Computed values

r²SCAN gives Ag12CuIn3 in No. 123 (uniaxial strain ε = +1.2% along [110]) an average transverse strain of -0.406 %.
r²SCAN gives CoPtSi in No. 129 (uniaxial strain ε = -2.25% along [001]) an average transverse strain of 0.913 %.
r²SCAN predicts that Ta3WTi2C6 in No. 164 (uniaxial strain ε = -0.5% along [11-20]) has an average transverse strain of 0.116 %.
r²SCAN gives Zn4S2SeTe in P3m1 (-2% uniaxial strain along [0001]) an average transverse strain of 0.478 %.
GGA-PBEsol predicts that NpNi2Ge2 in No. 123 (uniaxial strain ε = +1.5% along [001]) (remark: doubtful: the reference from which the result counts may be unsound) has an average transverse strain of -0.989 %.
r²SCAN gives SrCa3Cu4 in No. 156 (uniaxial strain ε = -1% along [1-100]) an average transverse strain of 0.302 %.
r²SCAN gives calcite-type InBO3 (uniaxial strain ε = +2% along [1-100]) an average transverse strain of -0.708 %.
HSE gives LiNbO2 in No. 194 (uniaxial strain ε = -2.4% along [11-20]) an average transverse strain of 0.493 %.
r2SCAN+D3(BJ) gives CdI2-type TiTe2 (uniaxial strain ε = +1% along [11-20]) an average transverse strain of -0.265 %.
r²SCAN predicts that MnFe6Ge6 in No. 191 (uniaxial strain ε = -2% along [11-20]) has an average transverse strain of 0.462 %.
r²SCAN predicts that Bi2Si3O9 in No. 176 (uniaxial strain ε = -1.2% along [1-100]) has an average transverse strain of 0.292 %.
r²SCAN predicts that Al4GaN4As in No. 119 (uniaxial strain ε = -1.5% along [001]) has an average transverse strain of 0.563 %.
r2SCAN+rVV10 predicts that alpha-PbO (uniaxial strain ε = -1% along [110]) has an average transverse strain of 0.402 %.
r²SCAN gives Ti4GeC2P in No. 187 (uniaxial strain ε = -0.5% along [11-20]) an average transverse strain of 0.110 %.
r2SCAN+D3(BJ) predicts that 1T-NbS2 (uniaxial strain ε = +1% along [11-20]) has an average transverse strain of -0.198 %.
HSE predicts that chalcopyrite-type CuPN2 (uniaxial strain ε = -0.8% along [001]) has an average transverse strain of 0.307 %.
GGA-PBEsol predicts that KNbS3 in No. 38 (uniaxial strain ε = -2.4% along [001]) has an average transverse strain of 0.640 %.
r²SCAN gives Nb2Mo5 in No. 139 (uniaxial strain ε = -0.8% along [110]) an average transverse strain of 0.276 %.
r²SCAN gives LaCdIn2Al4 in No. 123 (uniaxial strain ε = -1.5% along [110]) an average transverse strain of 0.539 %.
r²SCAN predicts that δ-WC (uniaxial strain ε = -1.2% along [1-100]) has an average transverse strain of 0.271 %.
r2SCAN+D3(BJ) predicts that Sn4SSe6Te in P3m1 (+3% uniaxial strain along [11-20]) has an average transverse strain of -0.950 %.
GGA-PBEsol predicts that Co2B in No. 140 (uniaxial strain ε = +0.5% along [110]) has an average transverse strain of -0.179 %.
GGA-PBEsol gives UCoP2 in No. 129 (uniaxial strain ε = +2% along [001]) an average transverse strain of -0.642 %.
HSE gives In4Ga3AlAs8 in No. 115 (uniaxial strain ε = -3% along [110]) an average transverse strain of 0.952 %.
GGA-PBEsol predicts that RuFe2ZnC in No. 123 (uniaxial strain ε = +3.6% along [001]) has an average transverse strain of -0.675 %.
r²SCAN gives SrIrGe3 in No. 107 (uniaxial strain ε = +0.75% along [110]) an average transverse strain of -0.227 %.
r²SCAN gives Sn9Si2C in No. 156 (uniaxial strain ε = -2.4% along [1-100]) an average transverse strain of 0.613 %.
r²SCAN predicts that LiTiPb2O6 in No. 146 (uniaxial strain ε = +1.5% along [1-100]) has an average transverse strain of -0.447 %.
GGA-PBEsol predicts that CeCoSi in No. 129 (uniaxial strain ε = +0.75% along [001]) has an average transverse strain of -0.242 %.
r²SCAN predicts that triple perovskite Ba3NiNb2O9 (uniaxial strain ε = -1.5% along [11-20]) has an average transverse strain of 0.392 %.
r²SCAN predicts that HfO in P-62m (-3% uniaxial strain along [11-20]) has an average transverse strain of 0.752 %.
HSE gives Mg3Cd2ZnTe6 in No. 115 (uniaxial strain ε = +1.5% along [001]) an average transverse strain of -0.580 %.